HSE06 gives NiCoGe (I4mm) (remark: doubtful: it relaxed to a cell whose proportions differ from the given one's by over 8%) a formation energy from the elements of -0.13 eV/atom.
PBE+U gives Cd2CrAlO5 (cadmium chromium aluminum oxide) (Ima2, #46) a formation energy from the elements of -2.01 eV/atom.
r2SCAN predicts that intermetallic Ba3Zn2Sn4 (C2/m, #12) has a formation energy from the elements of -0.66 eV/atom.
r2SCAN gives Ag4TeSe5 (I4/m, #87) a formation energy from the elements of -0.08 eV/atom.
r²SCAN+D3(BJ) gives SeO2Cl2 (Fdd2) a formation energy from the elements of -0.38 eV/atom.
LDA predicts that WTiS4 (tungsten titanium sulfide) (Cm, #8) (remark: doubtful: it includes the strain energy of another functional's geometry) has a formation energy from the elements of -1.12 eV/atom.
BEEF-vdW predicts that intermetallic La3Rh4Sn4 (Immm, #71) has a formation energy from the elements of -0.73 eV/atom.
WC predicts that Ag2HgSnS2Te2 (Aem2) (remark: doubtful: it includes the strain energy of another functional's geometry) has a formation energy from the elements of -0.14 eV/atom.
rev-vdW-DF2 gives zirconium triselenide (ZrSe3) (Cmcm, #63) a formation energy from the elements of -1.09 eV/atom.
AM05 predicts that Ta2V2Si4As3P (I4mm) (remark: doubtful: it includes the strain energy of another functional's geometry) has a formation energy from the elements of -0.56 eV/atom.
r2SCAN predicts that AgPbOBr (P4/nmm, #129) (remark: doubtful: it includes the strain energy of another functional's geometry) has a formation energy from the elements of -0.85 eV/atom.
HSE06 gives HfPd2O6 (hafnium palladium oxide) (P-31m, #162) a formation energy from the elements of -1.40 eV/atom.
PBEsol predicts that Co2Ni3Al3 (P4/mmm) has a formation energy from the elements of -0.40 eV/atom.
r2SCAN gives intermetallic Nb2TaW6 (C2/m, #12) a formation energy from the elements of -0.07 eV/atom.
PBEsol gives La2Nb2O7 (lanthanum niobium oxide) (C2/m, #12) a formation energy from the elements of -2.96 eV/atom.
r²SCAN+rVV10 predicts that intermetallic Nb3VCr2Co2 (Cmcm, #63) has a formation energy from the elements of 0.07 eV/atom.
r2SCAN gives Ti3NbSi2 (titanium niobium silicide) (Cmme, #67) a formation energy from the elements of -0.71 eV/atom.
r2SCAN gives K2ZrI4Br2 (I4/m, #87) a formation energy from the elements of -1.67 eV/atom.
PBEsol gives MgCeNi2P2 (magnesium cerium nickel phosphide) (P-3m1, #164) a formation energy from the elements of -0.94 eV/atom.
As measured, HfN (Fm-3m) has a formation enthalpy of -371 kJ/mol. MACE-MPA-0 (machine-learned potential) gives HfN (P63/mmc) (started as P63/mmc) a formation energy from the elements of -1.78 eV/atom.
LDA gives HgBe2Te3 (mercury beryllium telluride) (Imm2, #44) (remark: doubtful: it includes the strain energy of another functional's geometry) a formation energy from the elements of -0.27 eV/atom.
r2SCAN predicts that Co2Au2GaSb (cobalt gold gallium antimonide) (P-6m2, #187) (remark: doubtful: it includes the strain energy of another functional's geometry) has a formation energy from the elements of 0.27 eV/atom.
r2SCAN gives intermetallic Sc4PtAuAg6 (I4mm, #107) a formation energy from the elements of -0.51 eV/atom.
PBEsol gives intermetallic Pd5AuBi (P4/mmm, #123) a formation energy from the elements of -0.12 eV/atom.